Task: estimate the vdW-DF-cx result for K substituting for Sr (next to 12 Al, 3 Ca and 1 Sr) in Sr3CaAl8 in R3m (1 in 12).
Answer: D(E) averaged from about 0.4 eV below to about 0.4 eV above EF 0.540 states/eV per atom

Task: estimate the DFT (PBEsol) result for C3 Ta2 Ti1 V3 in P3m1, no. 156.
Answer: enthalpy of formation -0.55 eV per atom

Q: What does N12 give for the neutral O interstitial in ordered Sn0.5Si3.5Ge3C in Imm2, no. 44 (32-atom cell, μi = μi(pure element)) (remark: doubtful: it includes the strain energy of another functional's geometry)?
A: The E_form is -3.61 eV.

Q: What does r2SCAN+SOC give for the neutral Sr vacancy in In1 Sn4 Sr1 in Immm, no. 71 (24 atoms per supercell)?
A: The D(E) averaged from about 0.4 eV below to about 0.4 eV above EF is 0.432 states/eV per atom.

Task: estimate the BLYP result for Nb substituting for Sn in SrLa2SnO6 in P21/c (1 in 4) (remark: doubtful: it includes the strain energy of another functional's geometry).
Answer: energy of substitution -3.91 eV

Task: estimate the r2SCAN+rVV10 result for an ordered In0.5Al0.5P0.5As0.5(100) slab in Pmn21, no. 31 (t_film = 6.1 Å) (remark: doubtful: it includes the strain energy of another functional's geometry).
Answer: specific surface energy 0.95 J/m²

Q: What does HISS give for Cd substituting for Ca in CaPtSiGe2 in I4mm (1 in 5)?
A: The D(E) averaged from about 0.4 eV below to about 0.4 eV above EF is 0.239 states/eV per atom.

Task: estimate the r2SCAN meta-GGA result for a neutral Ta vacancy in BaCaTa2O6 in P4/mmm (40-atom cell).
Answer: D(E) averaged from about 0.4 eV below to about 0.4 eV above EF 0.135 states/eV per atom

Q: What does optB88-vdW give for Cl substituting for O (site 2 of 4) in LaPO4 in P21/c (1 in 16)?
A: The theoretical gap between the highest occupied and lowest unoccupied levels is 0.843 eV.

Task: estimate the PET-OMat-S (machine-learned potential) result for Au2 Lu1 Pd2 in C2/m, no. 12.
Answer: enthalpy of formation -0.69 eV per atom

Task: estimate the SevenNet-l3i5 (machine-learned potential) result for Au1 Co2 Cu1 Pt4 in P4mm, no. 99.
Answer: elastic stiffness coefficient c44 68.00 GPa and Poisson's ratio (Voigt–Reuss–Hill average) 0.356

Q: What does DFT (PBEsol) give for an Al2 B1 Rh6(111) slab in Fm-3m, no. 225 (t_film = 9.0 Å)?
A: The work function is 4.98 eV.

Task: estimate the HSE06+D3(BJ) result for the neutral Li interstitial in S4 Te2 V1 Zr2 in Cm, no. 8 (27-atom cell, μi = μi(pure element)) (remark: doubtful: it includes the strain energy of another functional's geometry).
Answer: E_form -2.94 eV

Task: estimate the HSE06+D3(BJ) result for Bi1 S3 Sb1 in C2/m, no. 12.
Answer: theoretical band gap 1.16 eV

Task: estimate the r2SCAN meta-GGA result for a Cu1 Sn2(111) slab in Fm-3m, no. 225 (t_film = 18.5 Å).
Answer: specific surface energy 0.49 J/m²

Task: estimate the DFT (PBEsol) result for a Na-for-Ca substitution in hR6-calcium disilicide (1 of 8 replaced).
Answer: D(E) averaged from about 0.4 eV below to about 0.4 eV above EF 0.163 states/eV per atom

Task: estimate the DFT-LDA result for a Co1 Zr4(010) slab in Ibam, no. 72 (t_film = 12.6 Å) (remark: doubtful: it includes the strain energy of another functional's geometry).
Answer: specific surface energy 1.60 J/m²

Task: estimate the DFT (PBEsol) result for the neutral As vacancy in ordered In0.25Al0.75As0.5Sb0.5 in Cmm2, no. 35 (32 atoms per supercell) (remark: doubtful: the moment doesn't fit the electron count, so bands are partly filled on this k-mesh).
Answer: theoretical gap between the highest occupied and lowest unoccupied levels 0.000 eV

Q: What does r2SCAN meta-GGA give for the neutral Zr vacancy (site 2 of 3) in Cr1 N7 Zr6 in R-3m, no. 166 (42 atoms per supercell)?
A: The average outward breathing displacement of the defect's nearest neighbours is 0.079 angstrom and the greatest distance moved by any host atom is 0.086 angstrom.

Q: What does HSE06 hybrid DFT give for an In-for-Zn substitution (site 1 of 3) in ordered Mg0.375Cd0.125Zn0.5O in C2, no. 5 (1 of 8 replaced)?
A: The theoretical widest DOS gap near the Fermi level EF is 2.761 eV and the theoretical gap between the highest occupied and lowest unoccupied levels is 0.000 eV.

Q: What does r2SCAN meta-GGA give for the (110) surface of Ra2PbTeO6 in Fm-3m (12.3 Å film) (remark: doubtful: the cell isn't fully relaxed)?
A: The electron affinity is 2.91 eV.

Task: estimate the vdW-DF2 result for a neutral I vacancy in Ag2CdI4 in I-42m (35-atom cell, from the pure elements) (remark: doubtful: it includes the strain energy of another functional's geometry).
Answer: E_form 3.00 eV

Q: What does DFT (PBEsol) give for a Bi2 Ge1 Se5 Sn1(010) slab in Cm, no. 8 (t_film = 11.6 Å)?
A: The theoretical band gap is 0.69 eV.

Q: What does BEEF-vdW give for Ga5NAs4 in Imm2 (remark: doubtful: it includes the strain energy of another functional's geometry)?
A: The enthalpy of formation is -0.22 eV per atom.

Task: estimate the DFT (PBEsol) result for the (100) surface plane of iron(III) arsenate (FeAsO4) in Pmn21, no. 31 (t_film = 5.8 Å) (remark: not the ground state).
Answer: ionisation energy 6.71 eV

Task: estimate the MS-PBEl result for a Cd-for-Ga substitution in B2 Ga1 Mg2 Rh5 in P4/mbm, no. 127 (1 of 4 replaced) (remark: doubtful: it includes the strain energy of another functional's geometry).
Answer: energy of substitution 2.12 eV

Task: estimate the DFT-LDA result for a Co2 La1 Zn5(010) slab in Immm, no. 71 (t_film = 3.6 Å).
Answer: work function 4.17 eV

Task: estimate the WC result for a neutral Ga vacancy (site 2 of 8) in Ga8P7As in P3m1 (48-atom cell, from the pure elements) (remark: doubtful: it includes the strain energy of another functional's geometry).
Answer: E_form 4.16 eV

Q: What does DFT (PBEsol) give for the (010) surface of Cs4IrO4 in C2/m (6.7 Å film)?
A: The magnetization M is 0.33 Bohr magnetons per atom.

Q: What does HSE06 hybrid DFT give for Zn substituting for Ag (site 1 of 2) in Ba2Ag in P31m (1 in 9)?
A: The D(E) averaged from about 0.4 eV below to about 0.4 eV above EF is 1.002 states/eV per atom.

Experimentally, Ti (P63/mmc) has a mean surface energy of 1.7 J/m².
Q: What does HSE06 hybrid DFT give for a hexagonal close-packed titanium(10-11) slab (t_film = 6.6 Å) (remark: doubtful: it includes the strain energy of another functional's geometry)?
A: The specific surface energy is 2.21 J/m².

Task: estimate the r2SCAN meta-GGA result for ordered Hf0.75Ti0.25RhSi in Pm, no. 6.
Answer: K0 202 GPa